{"formula": "a-InGaZnO₄ obtained at a quenching rate of 3 K ps⁻¹", "case": "O atom (bonded to 1 In, 1 Ga and 2 Zn at 1.89 to 2.19 Å), non-defective cell, melt-quench realization 7", "xc": "LAK on r2SCAN geometries", "remark": "such values missed their lab check; a learned potential made the glass", "electric quadrupole coupling constant C_Q of the O-17 nucleus [MHz]": 2.72}
{"formula": "adsorbed SiH₄ on Mo(110) with preadsorbed Cl at 8.9 atoms/nm²", "case": "cell cross-section 1.12 nm^2", "xc": "RPBE//rev-vdW-DF2", "remark": "the same calculation in rev-vdW-DF2 missed its lab check on clean surfaces; an adsorbed state may be short-lived; it may split as it lands; it binds differently on the clean surface", "E_ads − E_ads(clean surface), positive if weaker [eV]": 1.94}
{"formula": "MgO", "case": "C_Mg center", "xc": "HSE06 hybrid DFT", "remark": "the host's gap may be too narrow", "(+1/+2) double donor level above the valence band [eV]": 3.15, "(+1/+2) double donor level below the conduction band [eV]": 3.39, "(0/+1) donor level above the valence band [eV]": 4.12, "(0/+1) donor level below the conduction band [eV]": 2.42, "(-2/0) transition level above the valence band [eV]": 4.77, "(-2/0) transition level below the conduction band [eV]": 1.77}
{"formula": "amorphous Hf₂Si₂O₅N₂ network", "case": "reaction Si-O + HF → Si-F + H-O of one molecule with one Si-O bond, at one 1.6 Å bond picked for a low transition state, with the attacked Si bonded to 3 O and 1 N, and the leaving O to 1 Si and 1 Hf at an angle of 137° to the bond", "xc": "r2SCAN on r2SCAN+rVV10 geometries", "remark": "barely checked against measurements; a learned potential made the glass; other bonds change too; probably about 0.2 eV too low, to judge by coupled cluster on molecules; the search is unsure in glasses with a metal; the highest of 2 saddles; includes the molecule's move from another atom, where it may react more easily; the attacked bond doesn't fully break", "transition-state energy above the molecule's lowest state beside the bond [eV]": 0.06}
{"formula": "monoclinic Ga₂O₃", "case": "vacant O lattice site, 3-fold O site (2 tetrahedral Ga neighbors), q = 0, defect density 1e20 cm^-3", "xc": "r2SCAN + T-matrix and Boltzmann transport", "remark": "this method missed its lab check; a lower structure may have been missed; this charge state may not be the stable one", "mean defect-induced phonon scattering rate at 1.5 THz [ns⁻¹]": 0.78, "mean defect-induced phonon scattering rate at 2 THz [ns⁻¹]": 3.1, "mean defect-induced phonon scattering rate at 3 THz [ns⁻¹]": 34, "mean defect-induced phonon scattering rate at 4 THz [ns⁻¹]": 43, "mean defect-induced phonon scattering rate at 6 THz [ns⁻¹]": 60}
{"formula": "β-Si3N4", "sg": "P63/m", "case": "C on Si's site next to P on Si's site, charge +1, Cs symmetry, local vibrational mode: the highest of 5, mainly a stretch of N-C", "xc": "r2SCAN meta-GGA", "fraction of the mode's kinetic energy localized on the defect's C atom": 0.52, "modal KE fraction (N neighbour, 1.38 Å from defect C)": 0.20, "modal KE fraction (N neighbour, 1.54 Å from defect P)": 0.11, "fraction of the mode's kinetic energy localized on the defect's P atom": 0.02, "kinetic energy distribution (KED) fraction for the more strongly contributing of 2 N atoms located 1.41 Å from the defect C": 0.02, "mode kinetic energy fraction on N at 1.41 Å from the defect C atom (lower value of 2 such neighbors)": 0.02}
{"formula": "free pair of neutral nitrogen and antimony atoms", "case": "lowest-energy state found, with respect to the isolated atoms", "xc": "scalar-relativistic CCSD(T)", "remark": "not checked against measurements", "potential energy of interaction with the atoms 0.45 Å apart [eV]": 1017.2, "potential energy of interaction with the atoms 0.5 Å apart [eV]": 755.2, "potential energy of interaction with the atoms 0.6 Å apart [eV]": 426.9, "potential energy of interaction with the atoms 0.7 Å apart [eV]": 252.3, "potential energy of interaction with the atoms 0.8 Å apart [eV]": 155.8, "potential energy of interaction with the atoms 0.9 Å apart [eV]": 99.52}
{"formula": "O vacancy with added F near the amorphous Al₂O₃/amorphous In₃GaZn₂O₈ interface", "case": "within non-crystalline In₃GaZn₂O₈, 2.6 Å from interface no. 1", "xc": "HSE06 hybrid DFT", "remark": "one site in one model; shallow levels aren't counted", "Fermi-level-independent charge state in the band gap of amorphous In₃GaZn₂O₈ [e]": 1}
{"formula": "*RuO₂ → *RuO + *O on Ru(0001) predosed with silicon to 15.7 atoms nm⁻²", "case": "cell cross-section 1.02 nm^2", "xc": "r2SCAN+rVV10//rev-vdW-DF2", "remark": "the same calculation in rev-vdW-DF2 missed its lab check on clean surfaces' barriers; the layer is metastable; no saddle was found on the path; the top lies below the separated reactants or products", "peak energy of the proposed reaction pathway with respect to the adsorbed reactant [eV]": -0.02, "proposed-path E_max relative to infinitely separated product adsorbates [eV]": 0.55, "maximum energy along the proposed reaction path, relative to the gas-phase reactant [eV]": -7.40}
{"formula": "gas-phase dissociation i-C3F7I⁻ → CF3CICF3⁻ + F", "case": "parent molecule: heptafluoro-2-iodopropane", "xc": "ωB97M-V//ωB97X-D3(BJ)", "remark": "not checked against measurements", "E_diss at 0 K [eV]": 3.36}
{"formula": "polar orthorhombic (Pca21) Hf0.5Zr0.5O2 with Al on 6.25% of the cation sites, Ga on 6.25% of the cation sites and compensating vacancies on 3.12% of the O sites", "case": "stress-free, one quasi-random Hf14Zr14Al2Ga2O62 cell, single domain, axis 1 the long one and 3 along the polarization as counted from fluorite", "xc": "HSE06 hybrid DFT", "remark": "not checked against measurements; the polar phase is strongly distorted", "piezoelectric strain coefficient d33 [pm/V]": -2.4, "piezoelectric strain coefficient d31 [pm/V]": -4.5, "piezoelectric strain coefficient d32 [pm/V]": -1.8, "piezoelectric strain coefficient d15 [pm/V]": -4.8, "piezoelectric strain coefficient d24 [pm/V]": 8.6, "film piezoelectric modulus d33,f under substrate clamping, along c [pm/V]": -3.89}
{"formula": "gaseous ZrI", "case": "name: zirconium monoiodide", "xc": "ωB97M-V without VV10//ωB97X-D3(BJ)", "remark": "not checked against measurements; a ground state's spin is unsure", "mean static electronic polarisability [Å^3]": 20.6}
{"formula": "AlN(101̄0) with 1 ML of NH₂ on Al and 1 ML of H on N (1 ML = one per top-layer atom of that element)", "case": "N atom (in C9H24HfN3; bonded to 2 C and Hf; one of 3 alike) of the adsorbed product of the step N-H* + Hf(NEtMe)4 → N-Hf(NEtMe)3* + HNEtMe, θ = 1.08 nm⁻²", "xc": "PBEsol ΔSCF on r2SCAN+rVV10 geometries", "remark": "its lab check passed, but had no case like this; the product may have lower forms", "N 1s binding energy (referenced to the vacuum level of the adsorbate-free surface, calibrated to one measured line) [eV]": 401.35, "N 1s BE shift from the substrate signal [eV]": 0.41}
{"formula": "gas-phase reaction GeCl4 + H2O → GeCl3(OH) + HCl", "xc": "transition-state theory on r2SCAN-D4//PBE0-D3(BJ)", "remark": "not checked against measurements; the barrier from the reactants' complex may be much higher", "common logarithm of the pseudo-unimolecular rate constant in s⁻¹ at 200 °C with the co-reactant at 100 Pa": -5.6, "common logarithm of the pseudo-unimolecular rate constant in s⁻¹ at 300 °C with the co-reactant at 100 Pa": -4.1, "common logarithm of the pseudo-unimolecular rate constant in s⁻¹ at 400 °C with the co-reactant at 100 Pa": -3.0}
{"formula": "one W atom filling a single Si vacancy in the uppermost plane of the Ni/Si-terminated NiSi (111) facet", "case": "shortest axis b, longest axis c", "xc": "rev-vdW-DF2", "remark": "this method missed its lab check on pure metals; a whole plane shifted sideways, so it may depend on the slab's size", "substitution energy of W for Si relative to bulk W and bulk Si [eV]": 2.89, "E_seg (vs. equivalent site 4.9 Å deep, negative when this site is preferred) [eV]": -0.10}
{"formula": "bare TiN(100)", "case": "C atom (in C4F5; bonded to 2 C, and to Ti of the surface) of reacted hexafluorobutadiene (split into C4F5 (on Ti) and F (on Ti)), coverage 0.86 per nm²", "xc": "PBEsol ΔSCF on r2SCAN+rVV10 geometries", "remark": "its lab check passed, but had no case like this; other products may be lower", "C 1s BE (vs. EF, one-point calibration to experiment) [eV]": 284.20}
{"formula": "EtOH adsorbed on 4H-SiC(0001), with one H on each top Si atom", "case": "intact molecule, surface coverage 1.02 nm^-2", "xc": "ωB97M-V//r2SCAN+rVV10", "remark": "not checked against measurements", "E_ads (negative for stable adsorption) [eV]": -0.25}
{"formula": "monoclinic ZrO2", "sg": "P21/c", "case": "Te on O's site, in its lowest form at each charge", "xc": "DD-r2SCAN", "remark": "not checked against measurements", "minimum eigenvalue of the elastic dipole tensor P(q = +2), electron chemical potential at the VBM (positive for a defect that expands the host) [eV]": 19.6, "intermediate principal component of the defect elastic dipole in charge state +2, Fermi energy at the valence-band maximum, positive for a defect that expands the host [eV]": 22.3, "highest principal component of the elastic dipole tensor, P_max (charge state +2, Fermi level at the valence band maximum, positive for expansion of the host) [eV]": 28.6}
{"formula": "gas-phase dissociative ionization e⁻ + SiCpF2 → SiCpF⁺ + F + 2 e⁻", "xc": "r2SCAN-D4//ωB97X-D3(BJ)", "remark": "not checked against measurements", "thermochemical threshold at 0 K [eV]": 12.52}
{"formula": "Si(111):H (one H per top-layer Si)", "case": "reaction Si-H* + ZrCl4 → Si-ZrCl3* + HCl (ligand exchange on a hydrogen-ended surface), slab area 1.15 nm² per cell", "xc": "r2SCAN+rVV10", "change in outward dipole moment per cell from the initial surface to the transition state [e Å]": -0.19, "q_Hirshfeld(reacting Si) at the TS [e]": -0.11, "q_Hirshfeld(reacting H) at the TS [e]": 0.03, "q_Hirshfeld(reacting Zr) at the TS [e]": 0.80, "q_Hirshfeld(reacting Cl) at the TS [e]": 0.00, "Δμz per cell (z outward, surface after the step minus surface before, any gaseous product removed) [e Å]": -0.03}
{"formula": "SiCl₃I(ads) → SiCl₂I(ads) + Cl(ads) on Si-terminated tetragonal WSi₂(112)", "xc": "harmonic transition-state theory on RPBE//rev-vdW-DF2", "remark": "the reactant is unbound in this method, so this means little", "200 °C forward rate constant, log10(k/s⁻¹)": 6.6, "300 °C forward rate constant, log10(k/s⁻¹)": 7.7, "400 °C forward rate constant, log10(k/s⁻¹)": 8.6}
{"formula": "zinc-blende GaAs", "sg": "F-43m", "case": "vacancy of As next to interstitial H, charge 0", "xc": "r2SCAN meta-GGA", "remark": "the vacancy's electrons may be shared out unevenly", "Bader charge on a single Ga atom at 2.0 Å from the defect centre [e]": 0.72, "Bader charge on a single Ga atom at 2.3 Å from the defect centre [e]": 0.49, "Bader charge on a single Ga atom at 2.4 Å from the defect centre [e]": 0.49, "Bader charge on a single Ga atom at 2.9 Å from the defect centre [e]": 0.62, "avg. Bader charge (5 As sites, 3.7 Å from defect center) [e]": -0.66, "avg. Bader charge (2 As sites, 3.9 Å from defect center) [e]": -0.65}
{"formula": "bare C54-TiSi2(001)", "case": "surface Si atom (bonded to 2 Si and 4 Ti, and to Si of the adsorbate; 0.1 Å above the adsorbate-free surface's top heavy atom) beside reacted SiHCl3 (split into Cl2HSi (on Si and Ti) and Cl (on Ti)), coverage 0.64 per nm²", "xc": "r2SCAN ΔSCF on r2SCAN+rVV10 geometries", "remark": "its lab check passed, but had no case like this; the thin slab distorts; the surface is metastable, as it has a lower form; other products may be lower", "Si 2p3/2 BE (vs. EF, one-point calibration to experiment) [eV]": 99.37, "Si 2p3/2 BE shift from the substrate signal [eV]": 0.40, "Si 2p3/2 initial-state shift vs. the substrate line [eV]": 0.38, "final-state contribution to the Si 2p3/2 core-level shift relative to the substrate peak [eV]": 0.02}
{"formula": "Si-doped GaAs (F-43m, 3.4×10²⁰ cm⁻³, 1.56% of As sites substituted)", "case": "neutral dopants on a regular lattice, r2SCAN cell of the dopant-free crystal, SOC off", "xc": "LAK on r2SCAN geometries", "remark": "the same calculation in HSE06 missed its lab check", "ΔEBM (pristine host, rigid-band model, equal hole density) [eV]": 0.281, "optical m* (undoped host, RBA, same hole density p) [m0]": 0.410, "unscreened plasma energy of the undoped host in the rigid-band approximation at the same hole concentration [eV]": 1.07}
{"formula": "dissociative attachment process e + C₂H₃F → F + C₂H₃⁻ in the gas phase", "case": "parent molecule: fluoroethylene", "xc": "PBE0-D3(BJ)//ωB97X-D3(BJ)", "remark": "not checked against measurements", "thermochemical threshold at 0 K [eV]": 4.72}
{"formula": "aqueous cleavage of the Si-Si bond of SiH2(OH)-SiH2BH3⁻ (a cluster model of boron-doped silicon) by F⁻", "case": "3 added explicit waters, c(etchant) = 1 mol/L, associative path instead of the lowest path located", "xc": "ωB97M-V/SMD//B3LYP-D4", "remark": "this method missed its lab check; rough, as a constrained structure stands in for a saddle; continuum solvation is poor at so high a charge", "Gibbs energy of activation at 25 °C taken as the largest increase from the reactants or any preceding minimum [kJ mol⁻¹]": 127.9}
{"formula": "the reaction Rh(EtCp)(cod)* + H* → Rh(cod)* + EtCpH* on Rh(211)", "case": "EtCpH: 1-ethylcyclopentadiene, cod: 1,5-cyclooctadiene", "xc": "rev-vdW-DF2", "remark": "this method missed its lab check; the barrier may be far too high, as the path may not begin at the reactant's lowest pose; only an estimate, as no saddle converged", "activation barrier with respect to the separately adsorbed reactants [eV]": 1.44}
{"formula": "second intermediate in the aqueous cleavage of the Ge-Si bond of GeH(GeH3)(SiH3)-SiH3 (a cluster model of SiGe) by F⁻", "case": "3 further explicit waters, etchant at 1 mol/L, direct path with no adduct; at this point: with the bond broken and a new group on the center", "xc": "B3LYP-D4/C-PCM", "Ge–Si distance to the leaving group [Å]": 4.357}
{"formula": "amorphous SiO2 with 4.1 OH per nm²", "case": "triethylaluminium adsorbed, 1.45 nm² cell, gas at 10 Pa", "xc": "transition-state theory on optB88-vdW//r2SCAN+rVV10", "remark": "not checked against measurements; one patch of a glass that a learned potential made; the slab has a lower form", "common logarithm of the fraction of sites occupied by the intact molecule at equilibrium at 250 °C, disregarding reactions": -4.5}
{"formula": "the reaction AlCpI2* → AlI2* + (Cp)* on Al/Co-terminated CoAl(110)", "xc": "harmonic transition-state theory on r2SCAN+rVV10//rev-vdW-DF2", "remark": "the same calculation in rev-vdW-DF2 missed its lab check on barriers; a bond is so stretched that an adsorbate may be little more than its pieces; close to its periodic image, so may depend on the cell's size; the energy of spin polarization is rev-vdW-DF2's; the barrier may be far too high, as the path may not begin at the reactant's lowest pose; only an estimate, as no saddle converged; the slab's lower magnetic state isn't used", "200 °C forward rate constant, log10(k/s⁻¹)": 3.8, "300 °C forward rate constant, log10(k/s⁻¹)": 5.5, "400 °C forward rate constant, log10(k/s⁻¹)": 6.7}
{"formula": "Si₀.₅Ge₀.₅(100)-(2×1) slab with every dimer atom bonded to a single H", "case": "etch step (*Ge)(*GeH)(*Si)SiH + H2O(g) → (*Ge)(*GeH)(*Si)Si(OH) + H2(g) (H2O replacing H), Si site with initial d(Si–H) = 1.49 Å, d(Si–Si) = 2.36 Å, d(Si–Ge) = 2.40, 2.45 Å, 1.22 nm² supercell", "xc": "r2SCAN+rVV10", "remark": "one random arrangement of the alloy", "zero-point correction to the activation barrier from the adsorbed state [eV]": -0.11, "zero-point contribution to the energy of the transition state above the separated reactants [eV]": -0.05, "change in zero-point energy on adsorption, before reaction [eV]": 0.06, "zero-point contribution to the reaction energy with reactants and products both at infinite separation [eV]": -0.14}
{"formula": "wz-BeO with a cation-site Mg concentration of 4.17%", "case": "σ = 0, single SQS configuration, Be₄₆Mg₂O₄₈", "xc": "r2SCAN meta-GGA", "remark": "not checked against measurements", "kt² [%]": 0.6}